Simulation summary

LiYRuH6 (space group F-43m, No. 216) was studied in r2SCAN, where its highest NQR transition frequency for H equals 0.053 MHz.
Ba2PdSi (space group Amm2, No. 38) was studied in r2SCAN, where its average Bader volume per Ba atom equals 31.4 Å3, its average Bader volume per Pd atom equals 32.7 Å3 and its average Bader volume per Si atom equals 32.0 Å3.
Within r2SCAN, BaScV2O8 (space group P-3m1, No. 164) is found to have an average net Bader charge per Ba atom of 1.69 e, an average net Bader charge per Sc atom of 2.18 e, an average net Bader charge per V atom of 2.26 e and an average net Bader charge per O atom of -1.05 e.
Within r2SCAN, AgAu6Zn2 (space group C2/m, No. 12) is found to have a DOS at the Fermi level (SOC included) of 0.27 per eV per atom.
Within r2SCAN, Sr2Au15Sn2 (space group R-3m, No. 166) is found to have an interband part of Im ε(ω) at a photon energy of 3 eV of 9.5 and an interband part of Im ε(ω) at a photon energy of 5 eV of 5.0.
Within r2SCAN, Ag3Ga11 (space group Cm, No. 8) is found to have a nearest-neighbour spacing d(Ga–Ga) of 2.53 Å and a shortest Ag–Ga bond length of 2.60 Å.
Within r²SCAN+rVV10, Rb3PaTe4 (space group Cmmm, No. 65) is found to have a conduction-band effective mass of 7.90 m0.
C12H10CoN8 (space group P-1, No. 2) was studied in r²SCAN+rVV10, where its C44 equals 11.2 GPa, its C55 equals 4.3 GPa, its C66 equals 9.2 GPa, its C14 equals -3.8 GPa, its C15 equals -1.4 GPa and its C16 equals 4.7 GPa.
Pd3PtS4 (space group P42/m) was studied in r2SCAN, where its ratio of bulk to shear moduli (K/G) equals 3.30, its longitudinal speed of sound equals 4.92 km s⁻¹, its S-wave velocity VS equals 2.28 km s⁻¹, its Debye sound velocity vD equals 2.57 km s⁻¹, its θ_Debye equals 296 K and its minimum lattice contribution to the thermal conductivity equals 0.79 W/m-K.
Within r²SCAN+rVV10, Li2YInBr6 (space group R3, No. 146) is found to have a shortest Li–Br bond length of 2.67 Å, a shortest Y–Br bond length of 2.80 Å and a shortest In–Br bond length of 3.13 Å.
Within HSE06, FrLiPo (space group P4/nmm) is found to have a calculated E_gap of 1.87 eV.
Within r2SCAN, GdTl3 (space group Pm-3m) is found to have a D(EF) of 0.52 per eV per atom.
Within r²SCAN+rVV10, PuCl6 (space group R-3, No. 148) is found to have an electron DOS mass mde of 12 m0, a conduction band effective density of states Nc at 300 K of 1e+21 cm^-3, a separation between the lowest conduction band and the next one of the same spin of 0.00 eV, an E_CBM(opposite spin) − E_CBM of 0.95 eV, a hole eff. mass of 4.5 m0 and a hole DOS effective mass of 7.2 m0.
Within r²SCAN+rVV10, C12H14CoLiN10O2 (space group C2/c, No. 15) is found to have a Co 3d electron count per atom (filled states) of 7.6, an occupied Co 3d band center relative to the valence band maximum of -1.71 eV, a C 2p electron count per atom (filled states) of 2.6, an occupied C 2p band center relative to the valence band maximum of -3.76 eV, an O 2p electron count per atom (filled states) of 5.1 and an occupied O 2p band center relative to the valence band maximum of -3.32 eV.
Nb4AuC2O (space group P-6m2, No. 187) was studied in r2SCAN, where its O 2p electron count per atom (filled states) equals 4.9 and its centroid of the occupied O 2p PDOS (EF = 0) equals -6.63 eV.
CaMo2O4 (space group Fd-3m, No. 227) was studied in r²SCAN+U shifted to the HSE06 gap, where its n∞ equals 2.13, its high-frequency dielectric constant ε∞ equals 4.52, its n(589 nm) equals 2.20, its Abbe no. equals 21, its photon energy at which the direct absorption coefficient reaches 1 μm⁻¹ equals 3.47 eV and its calculated optical absorption onset relative to Eg equals 0.54 eV.